First-principles data

r²SCAN gives tetragonal (P42/nmc) HfO2 with Ga on 9.38% of the cation sites and V on 9.38% of the cation sites (stress-free, one quasi-random Hf26Ga3V3O64 cell) (remark: not checked against measurements; the tetragonal cell is distorted, and is tetragonal only on average) a pseudocubic short-axis length of 5.014 Å, a middle pseudocubic lattice parameter of 5.050 Å and a longest pseudocubic lattice parameter of 5.287 Å.